Calculated properties

adsorbed CH3N on Ru(10-15) by optB88-vdW//rev-vdW-DF2 (remark: the same calculation in rev-vdW-DF2 missed its lab check) => reaction energy to form it from the gases CH4, NH3 and H2 -0.01 eV
fluorine interstitial (F_i) in a-In-Ga-Zn-O with In:Ga:Zn = 1:3:6, site where it relaxes to a fluoride ion in charge state -1, F coordinated to two Zn atoms at 1.98 and 1.98 Å, EF at the CBM, relative to ½F2 by DD-PBE0 (remark: a learned potential made the glass; not checked against measurements; one site in one model) => ΔEf (charge -1) -3.75 eV